Simulation summary

Within rVV10, ScSb2Se2S2Br (C2/m) (under uniaxial strain of -1% in the [010] direction) (remark: without LO-TO splitting) is found to have a maximum zone-center phonon frequency (no LO-TO splitting) of 277 1/cm.